{"formula": "amorphous In-Zn-O with In:Zn = 2:1", "case": "O atom (bonded to 3 In; 3.87 Å from the defect) at an O vacancy holding two H (charge 0; as two H on metals; the missing O was bonded to 4 In; nearest metals In at 2.1 Å, In at 2.2 Å, In at 2.7 Å, In at 3.0 Å and In at 3.5 Å)", "xc": "HSE06 on r2SCAN geometries", "remark": "such values missed their lab check; a learned potential made the glass; the structure isn't a minimum in HSE06", "¹⁷O C_Q [MHz]": 2.80}
{"formula": "the D022 Al3Nb(112) / 7.3 O atoms per nm² / D022 Al3Nb(112) junction", "case": "listed from the bottom up, close-packed rows parallel, the two leads aligned", "xc": "LDA + Landauer transport", "remark": "the same calculation in r2SCAN missed its lab check on sharp joins of pure metals; an idealized interface; sensitive to the cell, as the crystal has few channels; its magnetic state is unsure", "Sharvin-corrected specific resistance [fΩ m²]": 11.1, "average reflection probability R [%]": 54.7, "ballistic Landauer conductance per unit area [×10¹⁵ S/m²]": 0.04909}